{"compound": "Hf2Mo3Si", "space_group": "P63/mmc", "system": "neutral Mo vacancy, 36-atom cell", "method": "DFT-r2SCAN", "density of states within about 0.4 eV of the Fermi level [states/eV per atom]": 0.714}
{"compound": "Nb4Mo3Rh", "space_group": "Pmmm", "method": "OFR2", "density of states within about 0.4 eV of the Fermi level [states/eV per atom]": 0.679}
{"compound": "La4AgGa", "space_group": "P4/mcc", "method": "DFT-HSE06", "density of states within about 0.4 eV of the Fermi level [states/eV per atom]": 1.076}
{"compound": "CuAl₇", "space_group": "P1, #1", "method": "MS1", "density of states within about 0.4 eV of the Fermi level [states/eV per atom]": 0.341}